Formula, Space group, System, Method, Remark, Result
La₆RuRh₂Ir, R3, 193Ir Mössbauer spectroscopy, r²SCAN, -, Ir Mössbauer ΔEQ -2.22 mm/s; EFG Vzz (Ir) -14.4 ×10²¹ V/m²; EFG asymmetry parameter η at the Ir site 0.00
BiInSe2, R3m, -, r2SCAN+rVV10, -, "u_rms,∥c(Bi, 298 K) 0.126 Å; r.m.s. amplitude of thermal vibration of Bi transverse to the c-axis at T = 298 K 0.106 Å; u_rms,∥c(In, 298 K) 0.154 Å; r.m.s. amplitude of thermal vibration of In transverse to the c-axis at T = 298 K 0.156 Å; u_rms,∥c(Se, 298 K) 0.121 Å; r.m.s. amplitude of thermal vibration of Se transverse to the c-axis at T = 298 K 0.108 Å"
TiB (001)/NdCd (100) junction, -, -, r2SCAN+rVV10, the work of separation and contact potential missed their lab checks, contact potential difference V_CPD 0.14 eV
Ag₂S₃, Fdd2, valence-band holes, HSE06 + spin-orbit coupling, -, thermoelectric power at room temperature and a carrier density of 1e+21 cm⁻³ 22 μV K⁻¹
PaPuBr6, C2/m, -, r2SCAN+rVV10, -, number of electrons in occupied 4p states per Br atom 5.2; mean energy of the filled bromine 4p states measured from the Fermi level -4.49 eV
Ca₆GaSb₂, P-62m, -, r²SCAN, -, total magnon bandwidth W_mag 508 meV
LaIrPdSi2, I-4m2, -, r²SCAN, -, EFG Vzz (Ir) -14.9 ×10²¹ V/m²; EFG asymmetry parameter η at the Ir site 0.00
Sc₅Ir₂In₄, Pbam, -, r²SCAN, -, EFG Vzz (Ir) 24.1 ×10²¹ V/m²; EFG asymmetry parameter η at the Ir site 0.61; absolute value of eQV_zz/h at the iridium nucleus 476 MHz; highest-frequency Ir NQR line 252 MHz
CeMgPd, P-62m, -, r²SCAN, -, imaginary part of the interband dielectric function at 3 eV 8.7; imaginary part of the interband dielectric function at 5 eV 6.0
NaBa₄B₃N₆, Im-3m, conduction electrons, HSE06 + spin-orbit coupling, -, thermoelectric power at 900 K and a carrier density of 1e+18 cm⁻³ -637 μV K⁻¹; thermoelectric power at 900 K and a carrier density of 1e+19 cm⁻³ -442 μV K⁻¹; thermoelectric power at 900 K and a carrier density of 1e+20 cm⁻³ -267 μV K⁻¹; thermoelectric power at 900 K and a carrier density of 1e+21 cm⁻³ -136 μV K⁻¹
MgCd₂Te₃, Cc, Cdᵢ, r2SCAN+rVV10 with HSE06 band edges, further charges may be stable, ZPL energy for hole capture by the 0 charge state 1.49 eV; reorganization energy for hole capture by the q = 0 defect 0.23 eV; mean phonon energy of the q → q + 1 hole-capture transition with q = 0 19 meV; peak emission energy Eem for hole capture at charge 0 (if radiative) 1.26 eV; full width at half maximum of the emission band at room temperature for hole capture at charge 0 0.26 eV
2D heterostructure PdSe₂/In2Se3-oct, -, -, r2SCAN+rVV10, -, interface dipole Δ -0.075 eV
6H SiC(0001)B on I41/a SrAu2O4(100), -, -, r2SCAN+rVV10, -, separation work 3.23 J/m2; shortest interatomic distance across the interface 1.58 Å
CaFe₂Ga₂C, P4/mmm, -, r2SCAN + spin-orbit coupling, -, MAE density 0.062 MJ/m³; E_MCA 0.017 meV per magnetic atom
Nb2Ni2Ir, P4/mbm, 193Ir Mössbauer spectrum, r²SCAN, -, Ir Mössbauer ΔEQ 3.49 mm/s; EFG Vzz (Ir) 22.6 ×10²¹ V/m²; EFG asymmetry parameter η at the Ir site 0.00
IrPtZn4Ge2, P-6m2, -, r²SCAN, -, EFG Vzz (Ir) 2.23 ×10²¹ V/m²; EFG asymmetry parameter η at the Ir site 0.00; absolute value of eQV_zz/h at the iridium nucleus 43.9 MHz; highest-frequency Ir NQR line 22.0 MHz; EFG Vzz (Pt) 5.01 ×10²¹ V/m²; EFG asymmetry parameter η at the Pt site 0.00
CaSn4Te5, Immm, -, r2SCAN + spin-orbit coupling, "The undoped crystal's own electrons and holes change the coefficient by 10 μV/K or more up to 10¹⁸ per cm³ at 600 K and up to 10¹⁹ at 900 K, and the second set's often at heavier doping and lower temperature too. Those values hang on the gap, and on giving electrons and holes the same relaxation time. r2SCAN usually makes a gap too narrow. HSE06 gives these bands a gap of 0.40 eV", Seebeck coefficient S of the undoped material at 900 K 44 μV K⁻¹
MnNi₁₄Al, P4/mmm, -, r2SCAN + spin-orbit coupling, -, MAE density -0.25 MJ/m³; E_MCA -0.018 meV per magnetic atom
Ti₃O₃N₂, Cm, "Nb_Ti, Wyckoff position 2a at (0.73, 0, 0.89), chemical potentials set by the host's decomposition phases", r2SCAN with HSE06 band edges, further charges may be stable, energy of formation for net charge +1 with the electron chemical potential at the VBM -2.12 eV
Cu2HgGeTe2S2, Fmm2, -, HSE06 + spin-orbit coupling, -, intrinsic Seebeck coefficient at room temperature with DOS scattering -582 μV K⁻¹; intrinsic Seebeck coefficient at 600 K with DOS scattering -353 μV K⁻¹; intrinsic Seebeck coefficient at 900 K with DOS scattering -261 μV K⁻¹
SiO₂ (110) (I-42d)/Ta₂O₅ (111) junction, -, -, r2SCAN+rVV10, -, separation work 1.04 J/m2; interface dipole Δ 0.46 eV
interface between CoGa₃ and Cd₂SeTe (001), -, -, r2SCAN with HSE06 band edges, this method failed its lab check, electron Schottky barrier -0.13 eV
Tl₃BO₃, P6₃/m, temp. 300 K, r²SCAN, -, intragranular κ_lat along the c axis (grain size 100 nm) 1.1 W/mK
Y₂CoNi₃As₄, P-4m2, -, r2SCAN + spin-orbit coupling, -, MAE density 0.094 MJ/m³; E_MCA 0.093 meV per magnetic atom